Crystal & Space group & System & Functional & Remark & Result \\
\hline
RuO4 adsorbed on Ru/Si-terminated CsCl-type RuSi(110) precovered with 4.1 N(CH3)2 per nm² & - & supercell area of 0.97 nm² & RPBE//rev-vdW-DF2 & the same calculation in rev-vdW-DF2 missed its lab check on clean surfaces; the surface itself rearranges; the layer rearranges into a higher form than its reference, and a lower one may exist; an adsorbed state may be short-lived & binding energy to the surface (negative if bound) -1.83 eV; ΔE_ads relative to the clean surface (positive = weaker adsorption) 1.32 eV \\
Si dangling bond back-bonded to three Si atoms near the Al₂O₃/Si(001) interface & - & 0.5 Å into the Si from interface 2, the lower (001) face of Si against Al2O3, total charge 0, reaction: Si-H + HF → Si-F + H2 & HISS + transition-state theory with a kT/h prefactor & one path at one site in one model; not checked against measurements & log10 of the ZPE-corrected forward rate constant in s⁻¹ at 125 °C -5.1; log10 of the ZPE-corrected forward rate constant in s⁻¹ at 400 °C 2.5; log10(k_rev/s⁻¹) with zero-point energy correction at 125 °C -13.1; log10(k_rev/s⁻¹) with zero-point energy correction at 400 °C -2.3 \\
4H-silicon carbide & - & nearest-neighbor Nᵢ–S_{C} pair, C(h) site, total magnetization 0 μ_B (q = +1) and 1 μ_B (q = 0), metastable structure at q = 0 & HSE06 + one-dimensional multiphonon theory & one charge is never the lowest (negative U); from an extrapolated curve; near or past the s-wave limit, so it only shows fast capture; such values missed their lab check badly, and real capture can be far faster & direct non-radiative multiphonon capture cross-section for electrons at 300 K, defect initially in charge state +1 2.7e-13 cm²; direct non-radiative multiphonon capture cross-section for electrons at 150 K, defect initially in charge state +1 5.7e-13 cm²; direct non-radiative multiphonon capture cross-section for electrons at 450 K, defect initially in charge state +1 1.7e-13 cm²; Cn (300 K, direct multiphonon capture, defect charge q = +1 before capture) 5.4e-06 cm³/s; Ea of the electron capture cross section around 300 K, defect initially in charge state +1 -0.03 eV \\
an extra Ir atom in hydrogenated amorphous silicon carbonitride (SiCN:H) with 39% H & - & charge +1, mean over cells & DFT-r2SCAN & not checked against measurements; the glass is a bond-switching model; a lower path may be missing & barrier to diffuse 10 Å from its lowest-energy site 3.56 eV \\
bare Cu(100) slab & - & surface Cu atom (bonded to 8 Cu, and to C of the adsorbate; 0.1 Å above the adsorbate-free surface's top heavy atom) beside intact adsorbed acetylacetone (enol), coverage = 0.99/nm2 & PBEsol ΔSCF on r²SCAN+rVV10 geometries & its lab check passed, but had no case like this & Cu 2p3/2 BE (vs. EF, one-point calibration to experiment) 932.82 eV; Cu 2p3/2 binding energy shift relative to the substrate peak 0.01 eV \\
bixbyite indium oxide & Ia3̄, #206 & vanadium-on-In substitution, charge +1, spin 1/2, on the In site with 6 O at a mean 2.19 Å, about C2 symmetry, nucleus: In with 6 O at 2.15 to 2.35 Å, 3.37 Å from the atom with the most spin, mean of 2 alike & PBEsol on HSE06 geometries & - & NQCC of ¹¹⁵In 206 MHz; Voronoi spin population of the atom 0.003 electrons \\
MoSi2 & I4/mmm & O trapped at a vacancy of Si, O next to 2 Si and 1 Mo & DFT-r2SCAN & rough, from a coarse k-mesh & defect relaxation volume 1.6 Å^3 \\
antipolar orthorhombic (Pbca) ZrO2 with Sc on 6.25% of the cation sites and V on 6.25% of the cation sites & - & stress-free, one quasi-random Zr28Sc2V2O64 cell & DFT (LDA) & not checked against measurements & E − E_Pca2_1 -6.3 meV per formula unit \\
α-alumina & R3̄c, #167 & nearest-neighbor N_{O}–F_{O} pair, charge state +1, total spin 1/2, approximate point group C1 & PBEsol on HSE06 geometries & - & net spin magnetization summed over all Al sites 0.04 electrons; net spin magnetization summed over all F sites 0.00 electrons; net spin magnetization summed over all N sites 0.74 electrons; net spin magnetization summed over all O sites 0.23 electrons \\
wurtzite-structure ZnS with 16.7% of its cation sites occupied by Cd & - & zero stress, one Zn₄₀Cd₈S₄₈ special quasirandom structure (SQS), single-domain & DFT (LDA) & not checked against measurements & piezoelectric charge coefficient (d33) 2.9 pm/V; piezoelectric charge coefficient (d31) -1.8 pm/V; piezoelectric charge coefficient (d15) -4.7 pm/V; effective d33,f of a film clamped by its substrate, along c 1.66 pm/V \\
amorphous Ga-Zn oxide (Ga:Zn = 1:1) & - & O atom (bonded to 1 Ga and 3 Zn at 1.86 to 2.01 Å), defect-free, quenched sample 8 & HSE06 on r²SCAN geometries & such values missed their lab check; a learned potential made the glass; the sign means little, as η is near 1 & ¹⁷O QCC (C_Q) 2.50 MHz \\
HF₂⁻-induced Si–Si cleavage of Si(OH)₃-SiH₂F in water (cluster model for Si) & - & with 3 extra explicit water molecules and 1 M etchant, via an associative route & ωB97M-V/C-PCM//B3LYP-D4 & this method missed its lab check & reactant-complex free energy at 25 °C, referenced to the free reactants 7.5 kJ mol⁻¹; ΔG‡(TS1) vs. separated reactants (Si–F formation, 25 °C) 40.6 kJ mol⁻¹; G_rel of the 1st intermediate (adduct, T = 25 °C, referenced to separated reactants) 17.6 kJ mol⁻¹; G_rel of the second TS (Si–Si bond rupture, 25 °C, zero at the isolated reactants) 53.6 kJ mol⁻¹; ΔG of the second intermediate vs. separated reactants (bond broken, new group bound to the center, 25 °C) 27.9 kJ mol⁻¹; Gibbs free energy of TS3 (H transfer) relative to the separated reactants at 25 °C 35.5 kJ mol⁻¹ \\
amorphous InGaZnO_x (In/Ga/Zn molar ratio 3/1/1) & - & O atom (neighbours In at 2.06 Å (which has 5 O), In at 2.12 Å (6 O), In at 2.17 Å (7 O)), defect-free, melt-quenched sample 7, broadened by 1 eV, energy scale aligned to the experimental peak of ZnO & LAK with a full core hole on r²SCAN geometries & not checked against measurements; a learned potential made the glass & oxygen K-edge photoabsorption cross section at peak 1 of 3 1.16 Mb; σ_abs at O K-edge peak 2 of 3 0.67 Mb; photoabsorption cross-section σ at the 3rd of 3 O K-edge peaks 0.55 Mb \\
thermal ALD of Rh on the Rh(100) surface from alternating pulses of [RhCl(PF₃)₂]2 and SiH₄ & - & doses: 10 Pa for 2 s then 100 Pa for 10 s, with 5 s purges & a mean-field microkinetic model on optB88-vdW//rev-vdW-DF2 (worse than guessing on published processes) & this model missed its lab check; some by-products' volatility is assumed; self-limited growth; growth that counts as self-limited may still rise with the dose & net growth per cycle (GPC) of Rh at 400 °C 30 atoms/nm² \\
amorphous InGaZnO_x (In/Ga/Zn molar ratio 2/1/3) & - & O atom (bonded to 1 In and 3 Zn at 1.94 to 2.27 Å), sample 3, generated by quenching, no defect introduced & HSE06 on r²SCAN geometries & such values missed their lab check; a learned potential made the glass & ¹⁷O QCC (C_Q) 1.12 MHz \\
GaN(0001) surface with 3/4 of the topmost Ga atoms terminated by OH and the remaining 1/4 by H₂O & - & C atom (in C5H16NSi, which has no bond to the surface; bonded to 3 H and Si; C-Si 1.85 Å; one of 2 alike) of reacted SiMe3(NMe2) (turned into C5H16NSi (with H from the slab, with no bond to the surface)), coverage = 0.95/nm2 & HSE06 ΔSCF on r²SCAN+rVV10 geometries & its lab check passed, but had no case like this; the slab has an unscreened polarization field; the surface is metastable, as it has a lower form; the slab's own field lowers the top's lines by roughly 0.2 eV against the substrate's; other products may be lower & C 1s BE (vs. E_vac of the adsorbate-free surface, one-point calibration to experiment) 290.08 eV \\
amorphous In-Zn-O with In:Zn = 1:2 & - & Zn atom (neighbours O at 1.87, 1.95 and 2.14 Å; H at 1.57 Å; nearest metal Zn at 2.82 Å; 1.57 Å from the defect) at interstitial H (charge -1; as H on metal; nearest metals Zn at 1.6 Å, In at 1.9 Å, Zn at 2.1 Å, Zn at 2.6 Å and Zn at 3.2 Å) & DFT-r2SCAN & such values missed their lab check; a learned potential made the glass; usually not the lowest form at this charge & ⁶⁷Zn quadrupolar coupling constant C_Q 32.4 MHz; asymmetry ηQ of the quadrupole coupling tensor 0.80 \\
fluorinated anatase TiO2(001), with 4.7 terminal F per nm², after replacing 1.6 O per nm² by 2 F each & - & 1.28 nm² cell & r²SCAN+rVV10 & a rebuilt layer, which a real surface needn't reach & mean Bader charge of added F bonded to 2 Ti -0.71 e; average F–Ti bond length of added F bonded to 2 Ti 1.996 Å \\
monoclinic ZrO2 & P21/c & Si on Zr's site next to Y on Zr's site, charge -1 & DFT-r2SCAN & such values missed their lab check & initial-state O 1s core-level shift ΔEB with respect to the perfect crystal for the atom at 0.5 Å from the defect centre -0.01 eV; initial-state O 1s core-level shift ΔEB with respect to the perfect crystal for the atom at 2.6 Å from the defect centre -0.41 eV; O 1s binding energy shift from the defect-free crystal in the initial-state approximation, for one atom 2.7 Å from the defect centre (lower value of 2 site types at this distance) -0.05 eV; initial-state chemical shift of the oxygen 1s binding energy, referenced to the perfect lattice, for the atom with the higher value of 2 distinct kinds lying 2.7 Å from the centre of the defect 0.37 eV; O 1s BE shift vs. the defect-free crystal in the initial-state approximation (single atom 2.9 Å from the defect centre, 3rd highest in value of 3 environments at this distance) -0.78 eV; initial-state O 1s core-level shift (ΔBE) from pristine bulk for one atom in the shell 2.9 Å from the defect center, ranked 2nd of the shell's 3 site classes by decreasing value -0.47 eV \\
N-terminated ε-TaN(101̄1) with one Ta atom 3.3 Å below the surface replaced by In & - & - & rev-vdW-DF2 & - & In height above the topmost atoms of the clean surface -3.30 Å; deviation of the indium atom from the regular lattice position 0.02 Å; d_min(In–N) 2.19 Å; d_min(In–Ta) 2.92 Å; Bader effective charge of In 0.84 e; maximum host-atom displacement 0.20 Å \\
GaAs (gallium arsenide) & F4̄3m, #216 & Ge_Ga at the perfect screw dislocation, Burgers vector 1/2⟨110⟩, line along ⟨110⟩, core structure: glide set, reconstructed with a double period, one defect per 16.0 Å of line & DFT-r2SCAN & - & shortest interatomic distance from Ge in the bulk crystal (charge state +1) 2.46 Å; Löwdin atomic charge on Ge in the bulk (q = +1) 0.25 e \\
Mo₂C (dimolybdenum carbide) & Pbcn, #60 & point defect Auᵢ & DFT-r2SCAN & - & net Bader charge of gold -1.12 e; Au site moment, m(Au) 0 μ_B; defect relaxation volume 22.9 Å^3; shortest Au-Mo interatomic distance 2.39 Å \\
wet-etch step in which aqueous HF₂⁻ breaks the Si-O bond of the SiO₂ cluster model Si(OH)F₂-OSiH₃ & - & with 6 extra explicit water molecules and 1 M etchant, via an associative route & ωB97M-V/SMD//B3LYP-D4 & this method missed its lab check & ΔG‡ at 25 °C (maximum rise in G from the reactants or any prior minimum) 29.2 kJ mol⁻¹; common logarithm of the per-bond second-order rate constant k2 in L mol⁻¹ s⁻¹ (Eyring theory, 25 °C, infinite dilution) 7.7 \\
amorphous-phase HfAl₂O₅ & - & reaction Hf-O + H2 → Hf-H + H-O of one molecule with one Hf-O bond, 2.07 Å bond (low-product choice), Hf attacked with 7 O neighbours, leaving O with 2 Al and 1 Hf neighbours at 103° and 104° to the bond & PBE0-D3(BJ) on r²SCAN+rVV10 geometries & a learned potential made the glass; the attacked bond doesn't fully break & calculated Γ-point band gap of the product supercell 6.26 eV \\